Simulation summary

B2GP-PLYP-D3(BJ)//ωB97X-D3(BJ) run on gaseous Cp, name: cyclopentadienyl radical finished: adiabatic ionisation potential (AIP) = 8.18 eV, adiabatic EA = 1.84 eV
B2GP-PLYP-D3(BJ)//ωB97X-D3(BJ) run on gaseous NiH(acac), name: (acetylacetonato)hydridonickel (remark: not checked against measurements; spin-contaminated) finished: adiabatic ionisation potential (AIP) = 8.55 eV
PBE0-D3(BJ)//ωB97X-D3(BJ) run on gaseous BMe2, name: dimethylboron finished: adiabatic ionisation potential (AIP) = 6.08 eV
PBE0-D3(BJ)//ωB97X-D3(BJ) run on gaseous S2, name: disulfur finished: adiabatic ionisation potential (AIP) = 9.55 eV
B2GP-PLYP-D3(BJ)//ωB97X-D3(BJ) run on gaseous GaCl, name: gallium monochloride (remark: not checked against measurements) finished: adiabatic ionisation potential (AIP) = 9.84 eV, adiabatic EA = 0.16 eV, vertical detachment energy of the anion = 0.27 eV
CCSD(T)//ωB97X-D3(BJ) run on gaseous BMeCl, name: chloro(methyl)boron finished: adiabatic ionisation potential (AIP) = 6.69 eV
PBE0-D3(BJ)//ωB97X-D3(BJ) run on gaseous MoF5(NHMe), name: pentafluoro(methylamido)molybdenum (remark: not checked against measurements; the ion is at best metastable) finished: adiabatic ionisation potential (AIP) = 9.64 eV
r²SCAN-D4//ωB97X-D3(BJ) run on gaseous GeCl2(OiPr), name: dichloro(isopropoxo)germanium (remark: not checked against measurements; the ion is at best metastable) finished: adiabatic ionisation potential (AIP) = 7.91 eV